Task: estimate the PBEsol result for CuSbSe (Pmn21).
Answer: minimum optical phonon frequency ω<sub>min</sub> at the Γ point (imaginary modes negative) 56.87 cm-1, e-ph coupling constant 0.568 and electronic mean free path ℓ at 300 K 5.875 nm

Task: estimate the LDA result for ZrSn2Te6 (R-3).
Answer: minimum optical phonon frequency ω<sub>min</sub> at the Γ point (imaginary modes negative) 45.10 cm-1

Q: What does r2SCAN give for ZnMgTe<sub>2</sub> (P-4m2) (ε<sub>biax</sub> = -2.25% in the (001) plane)?
A: The minimum optical phonon frequency ω<sub>min</sub> at the Γ point (imaginary modes negative) is 42.49 cm-1, the average high-frequency dielectric constant is 6.250, the directionally averaged long-wavelength refractive index is 2.500 and the birefringence (n<sub>e</sub> − n<sub>o</sub>) is -0.015.

Q: What does HSE06 give for YLaMg<sub>4</sub> (F-43m) (ε<sub>biax</sub> = -3% in the (110) plane)?
A: The minimum optical phonon frequency ω<sub>min</sub> at the Γ point (imaginary modes negative) is 60.03 cm-1.

Q: What does SevenNet-l3i5 (machine-learned potential) give for tetragonal Sr2CaInN3 (P4/mmm)?
A: The minimum optical phonon frequency ω<sub>min</sub> at the Γ point (imaginary modes negative) is 43.71 cm-1.

Q: What does rVV10 give for NbMoSSe3 (P3m1)?
A: The minimum optical phonon frequency ω<sub>min</sub> at the Γ point (imaginary modes negative) is 21.80 cm-1.

Q: What does r2SCAN give for Al<sub>3</sub>PAs<sub>2</sub> (I-4m2) (ε<sub>biax</sub> = -0.8% in the (110) plane)?
A: The minimum optical phonon frequency ω<sub>min</sub> at the Γ point (imaginary modes negative) is 99.66 cm-1, the average κ<sub>L</sub> at 300 K is 57.73 W/m·K, the phonon thermal conductivity perpendicular to the c-axis at 300 K is 64.26 W/m·K and the isotopically pure lattice thermal conductivity κ<sub>pure</sub> at 300 K, averaged over x, y and z is 57.73 W/m·K.

Q: What does PBEsol give for hexagonal close-packed Ru (+1.5% uniaxial strain parallel to [0001])?
A: The minimum optical phonon frequency ω<sub>min</sub> at the Γ point (imaginary modes negative) is 192.7 cm-1.

Task: estimate the PET-OMat-S (machine-learned potential) result for Ag2ZnSiS4 (I-4) (+1.6% uniaxial strain along [110], other dimensions held).
Answer: minimum optical phonon frequency ω<sub>min</sub> at the Γ point (imaginary modes negative) 34.23 cm-1

Q: What does PBEsol give for CaLiScIn (F-43m)?
A: The minimum optical phonon frequency ω<sub>min</sub> at the Γ point (imaginary modes negative) is 130.2 cm-1.

Task: estimate the GFN1-xTB (tight binding) result for Ti (P6/mmm) (+1.5% uniaxial strain along [0001], other dimensions held).
Answer: minimum optical phonon frequency ω<sub>min</sub> at the Γ point (imaginary modes negative) -40.01 cm-1

Task: estimate the r2SCAN+D3(BJ) result for PtTiS<sub>3</sub>Se (P3m1) (ε<sub>biax</sub> = -1.6% in the (0001) plane).
Answer: minimum optical phonon frequency ω<sub>min</sub> at the Γ point (imaginary modes negative) 33.30 cm-1